Computed values

- Y2Ni3 in Cmce, No. 64: HSE06 near-Fermi-level density of states (DOS, window half-width ≈ 0.2 eV) 0.448 states/eV per atom, polycrystalline shear modulus in the Voigt-Reuss-Hill approximation 26.79 GPa, Hill-averaged Young's modulus 73.85 GPa, ν_VRH 0.379, polycrystalline longitudinal elastic wave velocity vl 4.496 km/s, polycrystalline transverse sound velocity 1.988 km/s
- Pt5GaAs in P4/mmm, No. 123: PBEsol near-Fermi-level density of states (DOS, window half-width ≈ 0.2 eV) 0.164 states/eV per atom
- HfTiMn3Ge4 in Fmm2: BEEF-vdW near-Fermi-level density of states (DOS, window half-width ≈ 0.2 eV) 0.452 states/eV per atom, spin polarization P close to the Fermi level 7.40 %, maximum site-projected spin moment 2.057 Bohr magnetons
- Fe7Co in I4/mmm, No. 139: PBEsol near-Fermi-level density of states (DOS, window half-width ≈ 0.2 eV) 0.864 states/eV per atom, spin polarization P close to the Fermi level 32.69 %, maximum site-projected spin moment 2.354 Bohr magnetons, MCA energy (positive for easy-axis anisotropy) -0.005 meV per atom, uniaxial magnetocrystalline anisotropy constant Ku (positive for easy axis) -0.078 MJ/m³, local orbital moment on the most magnetic species 0.047 Bohr magnetons
- U2Ir2Ga in P4/mbm: rMS-RPBEl near-Fermi-level density of states (DOS, window half-width ≈ 0.2 eV) 1.730 states/eV per atom, spin polarization P close to the Fermi level 25.57 %, maximum site-projected spin moment 0.253 Bohr magnetons
- CeCu3B2 in P6/mmm, No. 191: PBEsol near-Fermi-level density of states (DOS, window half-width ≈ 0.2 eV) 1.030 states/eV per atom
- PdHF6 in C2/m, No. 12, +1.5% biaxial strain in the (001) plane, other dimensions held: SG4 (remark: doubtful: the average over energy may be far from the value at the Fermi level itself, and can even change the other way) near-Fermi-level density of states (DOS, window half-width ≈ 0.2 eV) 0.777 states/eV per atom
- PbCu2O3 in Cmmm, on the lattice of CaCu2O3: WC near-Fermi-level density of states (DOS, window half-width ≈ 0.2 eV) 0.371 states/eV per atom
- Sn2Cd3Se2Te3 in Imm2, No. 44: r2SCAN near-Fermi-level density of states (DOS, window half-width ≈ 0.2 eV) 0.159 states/eV per atom
- HfPdP in P-62m, No. 189, on the lattice of HfPdAs: PBEsol near-Fermi-level density of states (DOS, window half-width ≈ 0.2 eV) 0.559 states/eV per atom
- Pd2CuIn in P4/mmm, No. 123, +1% biaxial strain in the (110) plane: r²SCAN+SOC near-Fermi-level density of states (DOS, window half-width ≈ 0.2 eV) 0.215 states/eV per atom
- SrPb3 in Pm-3m, No. 221: SCAN (remark: doubtful) near-Fermi-level density of states (DOS, window half-width ≈ 0.2 eV) 0.464 states/eV per atom, ⟨vF⟩ 4.638 10⁵ m/s
- Mg3PdGa3Sn2 in P-62m, No. 189: PBEsol near-Fermi-level density of states (DOS, window half-width ≈ 0.2 eV) 0.342 states/eV per atom
- CaCrF6 in Fm-3m: r2SCAN near-Fermi-level density of states (DOS, window half-width ≈ 0.2 eV) 0.931 states/eV per atom, spin polarization P close to the Fermi level 100 %, maximum site-projected spin moment 2.010 Bohr magnetons
- beta-tungsten diphosphide: HSE06 near-Fermi-level density of states (DOS, window half-width ≈ 0.2 eV) 0.120 states/eV per atom
- NiAs-type ScTe in P63/mmc, +2.25% shear strain between [1-100] and [11-20]: MS2 near-Fermi-level density of states (DOS, window half-width ≈ 0.2 eV) 0.767 states/eV per atom
- AgBi in P6_3/mmc, No. 194: r2SCAN (remark: doubtful) near-Fermi-level density of states (DOS, window half-width ≈ 0.2 eV) 0.400 states/eV per atom
- Cu2PbS2Te in Imm2, No. 44, at 1.5 GPa: r2SCAN (remark: doubtful: it relaxed to a cell whose proportions differ from the given one's by over 8%) near-Fermi-level density of states (DOS, window half-width ≈ 0.2 eV) 0.736 states/eV per atom
- PdNi2 in P-3m1, No. 164: rMS-RPBEl near-Fermi-level density of states (DOS, window half-width ≈ 0.2 eV) 1.203 states/eV per atom, ⟨vF⟩ 3.118 10⁵ m/s, spin polarization P close to the Fermi level -71.41 %, maximum site-projected spin moment 0.830 Bohr magnetons
- RhCo6Pt in P-6m2, No. 187: vdW-DF2 near-Fermi-level density of states (DOS, window half-width ≈ 0.2 eV) 0.850 states/eV per atom, spin polarization P close to the Fermi level -56.96 %, maximum site-projected spin moment 1.748 Bohr magnetons
- BaSnCu2P2 in P-3m1: PBEsol near-Fermi-level density of states (DOS, window half-width ≈ 0.2 eV) 0.294 states/eV per atom
- Ru8Ga in I4/mmm, No. 139: GAM near-Fermi-level density of states (DOS, window half-width ≈ 0.2 eV) 0.930 states/eV per atom
- V2MoSi2 in P4/mbm, No. 127: BEEF-vdW near-Fermi-level density of states (DOS, window half-width ≈ 0.2 eV) 0.890 states/eV per atom
- Ti3MoN4 in R-3m, No. 166, +3% biaxial strain in the (0001) plane: r²SCAN-L near-Fermi-level density of states (DOS, window half-width ≈ 0.2 eV) 0.528 states/eV per atom
- Ga4NAs2P in R3m, No. 160, at 2.5 GPa: LDA near-Fermi-level density of states (DOS, window half-width ≈ 0.2 eV) 0.064 states/eV per atom
- HfTi4C5 in R-3m: v2-sregTM near-Fermi-level density of states (DOS, window half-width ≈ 0.2 eV) 0.142 states/eV per atom
- NbS2 (niobium disulfide) in R-3m, No. 166: GFN1-xTB (tight binding) near-Fermi-level density of states (DOS, window half-width ≈ 0.2 eV) 1.089 states/eV per atom, ⟨vF⟩ 1.934 10⁵ m/s, C11 82.22 GPa, C12 15.92 GPa, C13 23.29 GPa, C33 140.8 GPa
- Ti3CrN4 in R-3m, No. 166: rMS-RPBEl near-Fermi-level density of states (DOS, window half-width ≈ 0.2 eV) 0.328 states/eV per atom, spin polarization P close to the Fermi level -21.46 %, maximum site-projected spin moment 2.398 Bohr magnetons
- Cu2CoAl2 in I4/mmm, No. 139: TASK near-Fermi-level density of states (DOS, window half-width ≈ 0.2 eV) 0.497 states/eV per atom, spin polarization P close to the Fermi level -53.28 %, maximum site-projected spin moment 1.747 Bohr magnetons
- Zr3Pd2PtIn3 in P-62m: HISS near-Fermi-level density of states (DOS, window half-width ≈ 0.2 eV) 0.241 states/eV per atom
- AgSmS2 in R-3m: PBEsol near-Fermi-level density of states (DOS, window half-width ≈ 0.2 eV) 2.316 states/eV per atom, ⟨vF⟩ 0.551 10⁵ m/s, spin polarization P close to the Fermi level 98.89 %, polycrystalline shear modulus in the Voigt-Reuss-Hill approximation 17.44 GPa, Hill-averaged Young's modulus 48.40 GPa, C11 121.9 GPa
- Ti3S4SeTe in P3m1, No. 156, at 8 GPa: LAK near-Fermi-level density of states (DOS, window half-width ≈ 0.2 eV) 0.297 states/eV per atom